DFT results

| crystal | case | method | remark | result |
|---|---|---|---|---|
| Ge(001)-(2×1), bare except at the reaction site | reaction BH* → B* + H* (decomposition of an adsorbed fragment; the group's H moves to a surface Ge atom that is bonded to its site) bridging neighbouring atoms of two dimers in one row (Ge and Ge), 2.56 nm² surface cell | HSE06-D3(BJ)//r2SCAN+rVV10 | not checked against measurements; the surface rearranged as it relaxed | best-site reaction energy to the product, among the sites sampled 0.80 eV |
| amorphous MoO3 slab with a surface OH density of 4.1 per nm², modeling the native oxide on molybdenum | reaction O-H* + Hf(MeCp)2Me(OMe) → O-Hf(MeCp)2Me* + MeOH (Hf(MeCp)2Me(OMe) = methoxo(methyl)bis(methylcyclopentadienyl)hafnium), 1.46 nm² supercell | optB88-vdW//r2SCAN+rVV10 | r2SCAN+rVV10 missed its lab check on barriers; from a constrained structure, not a true saddle; one patch of a glass that a learned potential made | transition-state level, with the zero of energy at the separated reactants -1.15 eV |
| HCOOH on the bare NiAl(110) surface | not dissociated, surface concentration 1.08E14 cm-2 | r2SCAN+rVV10 | - | sum of the net atomic Bader charges over the adsorbate -1.21 e; ΔWF on adsorption -0.37 eV |
| initially bare amorphous Al2O3, after adsorbing 0.9 HF per nm² | reaction HF(g) → HF(surface, split or whole), 1.11 nm² cell | RPBE//r2SCAN+rVV10 | not checked against measurements; a rebuilt layer, which a real surface needn't reach; one patch of a glass that a learned potential made | cumulative average reaction energy up to this coverage, starting from zero -2.30 eV |
| gas-phase reaction ReO3Me + HF → ReO3F + CH4 | - | transition-state theory on PBE0-D3(BJ) | not checked against measurements; the barrier from the reactants' complex may be much higher | log10 k_eff (s⁻¹) per molecule at 100 Pa co-reactant pressure and 200 °C -11.6; log10 k_eff (s⁻¹) per molecule at 100 Pa co-reactant pressure and 300 °C -9.1; log10 k_eff (s⁻¹) per molecule at 100 Pa co-reactant pressure and 400 °C -7.3 |
| single Mn atom on suspended single-layer 1T-SnS2 with one V_S in the top face | - | HSE06+rVV10 on r2SCAN+rVV10 geometries | not checked against measurements; a trap on the path costs more to leave; from below, a trap on the path costs more to leave; assumes that the spin changes freely | E_a for penetration of the sheet from above, from the landing site 1.61 eV; bottom-to-top penetration barrier (E_b) from the as-landed adsorbed state 2.01 eV |
| aqueous conversion of [TaO(OH)3(H2O)2] and C10H16N2O8 into [Ta(C10H12N2O8)(OH)(H2O)] with elimination of 4 H2O | ligand, in any protonation state: ethylenediaminetetraacetate | LC-ωPBE-D3(BJ)/SMD//B3LYP-D4 with no outer waters | not checked against measurements, and ωB97M-V/SMD's mean absolute error on binding constants is 8.1 log units | log K_eq at 25 °C 22.6 |
| Si(110)/SiO2/HfO2 stack | O atom (bonded to 2 Si at 1.62 Å with an angle of 126°; 2.5 Å from the defect's centre; 2.5 Å into the amorphous SiO2 from the Si/SiO2 interface at the channel's upper face) at an O vacancy (charge 0; 2.5 Å into the amorphous SiO2 from the Si/SiO2 interface at the channel's upper face) in a stack | hybrid DFT (HSE06) | one small model of the interface | ground-state O partial charge from intrinsic atomic orbitals -0.92 e |